Ag2ZnSiSe4(110) surface in I-4, #82, terminated by half a plane of AgZn over Se, from the bulk band edges
functional: HSE06
conduction band minimum below the vacuum level: 4.15 eV

Ba3Hf2O7(001) surface in I4/mmm, #139, terminated by O over Ba, from the bulk band edges
functional: r2SCAN
conduction band minimum below the vacuum level: -0.20 eV

CsTa(PO4)2(001) surface in C2/m, #12, terminated by half a plane of Cs over O, from the bulk band edges
functional: r2SCAN
conduction band minimum below the vacuum level: 1.84 eV

Ba3GeO5 in P4/ncc, (100) surface, ending in Ba over O, from the bulk band edges
functional: HSE06
conduction band minimum below the vacuum level: -1.95 eV

MgO2 in Pa-3, (100) surface, ending in O over Mg, from the bulk band edges
functional: HSE06
conduction band minimum below the vacuum level: 0.72 eV

cubic spinel ZnGa2O4(100) surface, terminated by half a plane of Zn over 2 O, from the bulk band edges
functional: HSE06
conduction band minimum below the vacuum level: 3.15 eV

CuWO4(001) surface in P-1, #2, terminated by half a plane of O over WO2, from the bulk band edges
functional: r2SCAN
conduction band minimum below the vacuum level: 6.41 eV

Rb3Ti2Cl9(021) surface in Cmc2_1, #36, terminated by Rb over Cl, from the bulk band edges
functional: r2SCAN+U+rVV10
conduction band minimum below the vacuum level: 3.63 eV

chernovite (YAsO4), (101) surface plane, terminated by Y over 2 O, from the bulk band edges
functional: r2SCAN
conduction band minimum below the vacuum level: 1.18 eV

inverse perovskite K3AuO(210) surface, terminated by KAu over K2O, from the bulk band edges
functional: r2SCAN+rVV10
conduction band minimum below the vacuum level: 2.09 eV

SiSeS(010) surface in Ima2, #46, terminated by Se over S, from the bulk band edges
functional: r2SCAN+rVV10
conduction band minimum below the vacuum level: 3.54 eV

BaNi2(PO4)2(01-15) surface in R-3, #148, terminated by O over O, from the bulk band edges
functional: r2SCAN+U
conduction band minimum below the vacuum level: 3.43 eV